First-principles data

Formula  Symmetry  Case  Method  Remark  Result
monoclinic NbTaO$_{5}$  P2/m  Cl-on-O substitution (Cl$_{\mathrm{O}}$) (site 4 of 6), 1 in 20  MS1  -  total spin magnetic moment of the cell 1 μB; maximum site-projected spin moment 0.375 μB
MgZnO2  P-421m  neutral Mg vacancy (site 2 of 2), 32-atom cell  r2SCAN+D3(BJ)  -  total spin magnetic moment of the cell 2 μB; maximum site-projected spin moment 0.440 μB
InSeO3F  P21/m, No. 11  P at the O position (PO) (2-fold site), 1 in 12  r2SCAN+D3(BJ)-ATM  -  total spin magnetic moment of the cell 1 μB; maximum site-projected spin moment 0.450 μB
fergusonite-type yttrium vanadate  -  W-on-Y substitution (W$_{\mathrm{Y}}$), 1 in 4  DFT (PBEsol)  -  total spin magnetic moment of the cell 2.958 μB
rhombohedral magnesium telluride (MgTe)  R3m  As-on-Te substitution (As$_{\mathrm{Te}}$) (site 1 of 3), 1 in 21  vdW-DF-C09  -  total spin magnetic moment of the cell 1 μB; maximum site-projected spin moment 0.511 μB
monoclinic Ga$_{4}$CdO$_{7}$  C2/c  neutral Ga vacancy (V$_{\mathrm{Ga}}$) (site 2 of 2), 24-atom cell  DFT (LDA)  -  total spin magnetic moment of the cell 3 μB; maximum site-projected spin moment 0.810 μB
monoclinic VNi$_{2}$PO$_{7}$  Cm  Au-on-Ni substitution (Au$_{\mathrm{Ni}}$), 1 in 6  hybrid DFT (HSE06)  doubtful: two programs disagree under PBEsol  total spin magnetic moment of the cell 11 μB
2H-tungsten telluride  -  Ru-on-W substitution (Ru$_{\mathrm{W}}$), 25% Ru  r2SCAN+rVV10+SOC  doubtful: the moment doesn't fit the electron count, so bands are partly filled on this k-mesh  total spin magnetic moment of the cell 0.955 μB; maximum site-projected spin moment 0.646 μB; largest single-atom μ$_{orb}$ (magnitude) 0.022 μB
monoclinic Al$_{3}$Ga$_{5}$Sb$_{8}$  Cm  neutral antisite Sb on the Ga sublattice (Sb$_{\mathrm{Ga}}$) (site 3 of 5), 48-atom cell  r2SCAN+D4  doubtful  total spin magnetic moment of the cell 0.179 μB; maximum site-projected spin moment 0.020 μB
Mg2YBiO6  R3  neutral Y vacancy, 40-atom cell  DFT (LDA)  -  total spin magnetic moment of the cell 3 μB; maximum site-projected spin moment 0.703 μB
K2AuBi  Cmcm  Ge substituting for Bi, 1 in 8  DFT (r2SCAN)  -  total spin magnetic moment of the cell 1 μB; maximum site-projected spin moment 0.217 μB
akimotoite (MgSiO3)  R-3  Au substituting for Si, 25% Au  DFT (r2SCAN)  -  total spin magnetic moment of the cell 1 μB; maximum site-projected spin moment 0.379 μB
alpha-quartz silicon dioxide  P3$_{2}$21  Er-on-Si substitution (Er$_{\mathrm{Si}}$), 1 in 9  DFT (PBEsol)  -  total spin magnetic moment of the cell 4 μB; maximum site-projected spin moment 3.077 μB
rhombohedral CsHSe  R3m  neutral interstitial H (H$_{\mathrm{i}}$), 36-atom cell  DFT (r2SCAN)  -  total spin magnetic moment of the cell 1 μB
monoclinic SnGeS$_{2}$Se$_{2}$  P2$_{1}$/m  Ga-on-Sn substitution (Ga$_{\mathrm{Sn}}$), 1 in 4  HLE17  doubtful: the moment doesn't fit the electron count, so bands are partly filled on this k-mesh  total spin magnetic moment of the cell 0.780 μB; maximum site-projected spin moment 0.187 μB
Li2NbO3  C2/m  Zn substituting for Li (site 3 of 3), 1 in 12  DFT (r2SCAN)  -  total spin magnetic moment of the cell 1 μB; maximum site-projected spin moment 0.248 μB